[HSE06 + SOC] F6Sn2Sr (C2/c, #15), free carriers (electrons): max. power factor/τ (T = 300 K) = 16 ×10¹⁰ W/(m K² s), max. power factor/τ (T = 600 K) = 33 ×10¹⁰ W/(m K² s), max. power factor/τ (T = 900 K) = 41 ×10¹⁰ W/(m K² s)